gas-phase DEA reaction C₂F₅Br + e⁻ → CF₃CFBr⁻ + F, parent molecule: bromopentafluoroethane by B2GP-PLYP-D3(BJ)//ωB97X-D3(BJ) (remark: not checked against measurements) → minimum energy thermochemically required for the reaction at 0 K 2.72 eV
gas-phase dissociative ionization e⁻ + ZnCl(Me-amd) → ZnCl⁺ + Me-amd + 2 e⁻, Me-amd: N,N'-dimethylacetamidinato by B2GP-PLYP-D3(BJ)//ωB97X-D3(BJ) (remark: not checked against measurements) → minimum energy thermochemically required for the reaction at 0 K 12.75 eV
gas-phase DEA reaction SiCl₃(OSiH₃) + e⁻ → SiCl₂(OSiH₃)⁻ + Cl by PBE0-D3(BJ)//ωB97X-D3(BJ) (remark: not checked against measurements) → minimum energy thermochemically required for the reaction at 0 K 2.15 eV
polar dissociation of an isolated RuOBr₃ molecule to RuOBr₂⁺ and Br⁻ by electron impact by r²SCAN-D4//ωB97X-D3(BJ) (remark: not checked against measurements) → minimum energy thermochemically required for the reaction at 0 K 8.05 eV
gas-phase DEA reaction VOF₃ + e⁻ → VF₃⁻ + O by PBE0-D3(BJ)//ωB97X-D3(BJ) (remark: not checked against measurements) → minimum energy thermochemically required for the reaction at 0 K 3.56 eV
gas-phase dissociative ionization e⁻ + Sn(CH2Ph)Cl3 → Sn(CH2Ph)Cl2⁺ + Cl + 2 e⁻ by r²SCAN-D4//ωB97X-D3(BJ) (remark: not checked against measurements) → minimum energy thermochemically required for the reaction at 0 K 11.04 eV
gas-phase dissociative ionization e⁻ + ZnMe(NHtBu) → ZnMe⁺ + NHtBu + 2 e⁻ by B2GP-PLYP-D3(BJ)//ωB97X-D3(BJ) (remark: not checked against measurements) → minimum energy thermochemically required for the reaction at 0 K 10.62 eV
polar dissociation of an isolated GeF₂Cl₂ molecule to GeF₂Cl⁺ and Cl⁻ by electron impact by r²SCAN-D4//ωB97X-D3(BJ) (remark: not checked against measurements) → minimum energy thermochemically required for the reaction at 0 K 9.80 eV
gas-phase dissociative ionization e⁻ + W(tBu)Cl5 → WCl5 + tBu⁺ + 2 e⁻ by PBE0-D3(BJ)//ωB97X-D3(BJ) (remark: not checked against measurements) → minimum energy thermochemically required for the reaction at 0 K 7.25 eV
gas-phase dissociative ionization e⁻ + Pt(MeCp)Me → Pt(MeCp)⁺ + CH3 + 2 e⁻ by PBE0-D3(BJ)//ωB97X-D3(BJ) (remark: not checked against measurements; a ground state's spin is unsure) → minimum energy thermochemically required for the reaction at 0 K 9.61 eV
the gas-phase dissociative electron attachment e⁻ + SiCl → Si + Cl⁻ by ωB97M-V//ωB97X-D3(BJ) (remark: not checked against measurements) → minimum energy thermochemically required for the reaction at 0 K 0.88 eV
the gas-phase dissociative electron attachment e⁻ + CHBrI → CHI + Br⁻ by PBE0-D3(BJ)//ωB97X-D3(BJ) (remark: not checked against measurements; a ground state's spin is unsure) → minimum energy thermochemically required for the reaction at 0 K 0.07 eV